tetragonal (P42/nmc) Hf0.5Zr0.5O2 with Al on 12.5% of the cation sites and compensating vacancies on 3.12% of the O sites, clamped to the polar phase's (001) plane at +2% biaxial strain, in its own lowest orientation, one quasi-random Hf14Zr14Al4O62 cell
functional: r2SCAN+rVV10
remark: not checked against measurements; the tetragonal cell is distorted, and is tetragonal only on average
direction-averaged optical permittivity: 4.62

silicon-doped wurtzite AlN (6.25% of the cation sites) with 2.08% compensating cation vacancies, (0001) film, equibiaxial strain +2%, one SQS realization, cell contents Al₄₄Si₃N₄₈
functional: DFT (PBEsol)
remark: the same calculation in r2SCAN+rVV10 missed its lab check
high-frequency relative permittivity ε_∞ perpendicular to c: 4.62
high-frequency relative permittivity ε_∞ along c: 4.81

indium gallium oxide (amorphous, 1 In per 5 Ga), In atom (bonded to 6 O at 2.06 to 2.54 Å), no defects, quench #1
functional: DFT (r2SCAN)
remark: such values missed their lab check, which had only other elements; a learned potential made the glass
¹¹⁵In quadrupolar coupling constant C_Q: -253 MHz
quadrupole asymmetry parameter η: 0.19

clean (111) facet of Cu, reaction HfCp(NMe2)3 → C11H22HfN3* + H* (by C-H scission; HfCp(NMe2)3 = (cyclopentadienyl)tris(dimethylamido)hafnium) at a full inhibitor layer of hexanethiol (bound by HexSH → C6H13S* + ½ H2; 6.1 per nm²), 1.48 nm² supercell, gas pressure 10 Pa
functional: transition-state theory on optB88-vdW//r2SCAN+rVV10
remark: not checked against measurements; a surface atom is drawn up, over an unknown barrier; from a constrained structure, not a true saddle; its electronic state is in doubt; with estimated vibrations
log10 k_fwd (k_fwd in s⁻¹, adsorbed reactant) at 250 °C: -30.2

vacuum-separated Hf₀.₅Zr₀.₅O₂ (011) slab containing 8 cation planes and constructed from the non-centrosymmetric orthorhombic structure (space group Pca2_1), c-axis polarization, plane-by-plane Hf/Zr alternation, 1 extra F⁻ on the + surface and as many F in place of O on the − surface per 37 Å² cell
functional: r2SCAN+rVV10
remark: not checked against measurements
ECN of cation layer 7 from the P+ surface: 6.8
ECN of cation layer 8 from the P+ surface: 5.3

InF3(01-12), reaction In(PMe3)* + 3 F* → In vacancy + InF3(PMe3)(g) at a top In atom (originally bonded to 6 F), 1.17 nm² cell
functional: r2SCAN+rVV10
remark: not checked against measurements
etch product desorption energy: 4.96 eV

reaction Ru(dmbd)(CO)3* → Ru(CO)3* + dmbd* on Ru(0001) precovered with 7.5 O per nm², 1.59 nm² cell, dmbd: 2,3-dimethylbutadiene
functional: optB88-vdW//rev-vdW-DF2
remark: the same calculation in rev-vdW-DF2 missed its lab check on clean surfaces' barriers; a lower path may have been missed; only an estimate, as no saddle converged
transition-state energy referenced to the vapour-phase reactant: -0.81 eV

amorphous Al2O3 with 7.2 OH per nm², Al atom (bonded to C and 2 Cl, and to O of the surface) of intact adsorbed AlMeCl2, coverage 0.90 per nm²
functional: r2SCAN ΔSCF on r2SCAN+rVV10 geometries
remark: its lab check passed, but had no case like this; one small patch, and a learned potential made the glass; the surface is metastable, as it has a lower form; its calibration, in a metal, may not carry over
aluminum 2p3/2 ionisation energy referred to the adsorbate-free surface's vacuum level after calibration against a single measured line: 79.55 eV

(CH₃)₃CNH₂ adsorbed on the W(110) surface
functional: r2SCAN+rVV10//rev-vdW-DF2
remark: the same calculation in rev-vdW-DF2 missed its lab check
adsorbate binding energy (negative = attractive): -1.60 eV
E_form (ref. CH₄(g), NH₃(g), H₂(g)): 1.33 eV

NH₂⁻ formation from Ti(NH₂)₃ by gas-phase DEA with loss of neutral Ti(NH₂)₂
functional: ωB97M-V//ωB97X-D3(BJ)
remark: not checked against measurements
reaction threshold energy from thermochemistry at 0 K: 3.40 eV

Al self-diffusion along the Σ19 (331)[1-10] symmetric tilt grain boundary in fcc Al
functional: DFT (PBEsol)
remark: the same calculation in r2SCAN missed its lab check
Al vacancy migration energy along [11̄0]: 0.26 eV
Al vacancy migration energy along [116̄]: 0.64 eV
E_m of the Al self-interstitial along [11̄0]: 0.27 eV

amorphous SiO2 with 4.1 OH per nm², etch step (*O)3SiF + CHF3(g) → (*O)2SiF2 + *OCHF2 (CHF3 breaking the Si-O back bond), at the Si that starts bonded to F at 1.58, O at 1.60, O at 1.61 and O at 1.63 Å, whose 1.63 Å bond breaks, 1.45 nm² cell
functional: RPBE//r2SCAN+rVV10
remark: r2SCAN+rVV10 missed its lab check on barriers; one patch of a glass that a learned potential made; one site of one small amorphous model; the reference surface relaxed to a lower form; the saddle may be that of another motion; the surface is metastable, as it has a lower form
activation energy from the adsorbed state: 2.33 eV
TS energy relative to isolated reactants: 2.65 eV
reverse barrier: 3.51 eV
overall energy barrier (largest rise from any state to a later one): 2.65 eV

Si–O bond cleavage in Si(OH)₃-OSiH₃ (a cluster model of SiO₂) by H₃PO₄ in aqueous solution, microsolvated by 3 extra waters, 1 mol/L etchant, associative route
functional: DLPNO-CCSD(T)/CBS//B3LYP-D4 plus ωB97M-V/SMD solvation
remark: this method missed its lab check; the change with temperature is unreliable
log10 of the pseudo-first-order Eyring rate constant per bond in s⁻¹ at 80 °C and 1 mol/L etchant: -0.4
log10 of the pseudo-first-order Eyring rate constant per bond in s⁻¹ at 160 °C and 1 mol/L etchant: -0.1

WSi2 (I4/mmm), interstitial B, under 1 bar each of B2H6 and H2, if no compound forms
functional: PBEsol on rescaled r2SCAN geometries
remark: not checked against measurements
log10 of the boron solubility (atoms per host atom) at 100 °C: -30.6
log10 of the boron solubility (atoms per host atom) at 400 °C: -14.8
log10 of the boron solubility (atoms per host atom) at 800 °C: -7.4

amorphous 2:1:2 indium-gallium-zinc oxide, O atom (bonded to 2 In and 2 Zn; 3.92 Å from the defect) at an O vacancy holding one H (charge -1; as H on metal; the missing O was bonded to 2 Ga and 1 Zn; nearest metals Zn at 1.7 Å, Ga at 1.8 Å, Ga at 2.6 Å, Zn at 2.9 Å and In at 3.2 Å)
functional: DFT (r2SCAN)
remark: such values missed their lab check; a learned potential made the glass; it may ionize in a larger cell; metals trap two of the electrons, and in HSE06 such forms are almost never as stable as charge +1; includes a lasting rearrangement of the glass
¹⁷O quadrupolar coupling constant C_Q: 2.32 MHz
quadrupole asymmetry parameter η: 0.75

non-crystalline InGaZnO₄, O vacancy holding one H (charge 0; as H on metal; the missing O was bonded to 1 In and 3 Zn; nearest metals Zn at 1.7 Å, Zn at 1.9 Å, Zn at 2.6 Å, In at 2.7 Å and Ga at 3.2 Å)
functional: DFT (r2SCAN)
remark: not checked against measurements; a learned potential made the glass; this form is never the stable one in HSE06
rms width of the whole ESR spectrum from In, Ga and H hyperfine coupling: 138.6 mT
standard deviation of the full EPR spectrum due to In, Ga and H hyperfine splittings excluding the largest-contributing nucleus: 14.0 mT
fractional spin participation ratio in a supercell of approximately 170 atoms: 0.041

H-transfer step from adsorbed SiH₂Br to the Mo(110) surface, SiH₂Br* → SiHBr* + H*
functional: RPBE//rev-vdW-DF2
forward activation barrier from the adsorbed reactant: 0.11 eV

GeAsSe (Pnna), interstitial Fe atom (Feᵢ)
functional: hybrid DFT (HSE06)
remark: a lower state may be missing; less sure for a partly filled d or f shell; this method missed its lab check
ε(+1/+2) − E_v: 1.08 eV
E_c − ε(+1/+2): 1.23 eV
ε(0/+1) − E_v: 2.04 eV
E_c − ε(0/+1): 0.27 eV

bulk solid NiCl₂ (R-3m), etch reaction NiCl2(s) + 2 HBr(g) → NiBr2(g) + 2 HCl(g)
functional: ωB97M-V//r2SCAN+rVV10
remark: only r2SCAN+rVV10 has a lab check's verdict
overall reaction energy, normalized per atom removed: 2.34 eV

dissociation of SiI₃OC(CH₃)(CHC(CH₃)(O))* into acac* and SiI₃* on Si-terminated NiSi₂(111), acac: acetylacetonate
functional: optB88-vdW//rev-vdW-DF2
remark: the same calculation in rev-vdW-DF2 missed its lab check; a lower, chelated state may have been missed; only an estimate, as no saddle converged
forward activation barrier from the adsorbed reactant: 0.71 eV

wurtzite GaN (P63mc), Si on Ga's site next to a vacancy of Ga, charge 0, spin 1, about C1 symmetry, nucleus: Ga with 4 N at 1.92 to 1.95 Å, 1.92 Å from the atom with the most spin
functional: hybrid DFT (HSE06)
remark: the ground state is unsure; the isotropic part lacks core polarization
smallest-magnitude principal value of the ⁶⁹Ga hyperfine tensor: -50.6 MHz
intermediate-magnitude principal value of the ⁶⁹Ga hyperfine tensor: -51.8 MHz
largest-magnitude principal value of the ⁶⁹Ga hyperfine tensor: -52.3 MHz

Ca₂Ni₁₂As₇ (P6̄), structure optimized with r2SCAN
functional: LAK
⟨v_F⟩: 2.44 ×10⁵ m/s

aqueous [Hg(NH2OH)(H2O)5]²⁺, distorted octahedral, singlet, ligand bound by 1 amine N, protonated at O on N; ligand, in any protonation state: hydroxylamine
functional: ωB97M-V/SMD//B3LYP-D4 with no outer waters
HOMO eigenvalue: -10.716 eV
orbital energy of the possibly diffuse LUMO: -0.246 eV
continuum solvation energy: -893.9 kJ/mol
dipole moment μ about the centre of mass: 5.51 D

bare AlN(10-10), band of the antisymmetric Al-N stretch of N bonded to two Al and Mo (mixed with the skeletal bend at Mo bonded to Cl, N and two O; one mode per cell) at the reacting site after the step MoO2Cl2 → MoO2Cl* + Cl*, cell area 0.9 nm²
functional: rev-vdW-DF2
remark: not checked against measurements; the product may have lower forms
IR intensity per cell from the dynamic dipole normal to the surface: 0.0 km/mol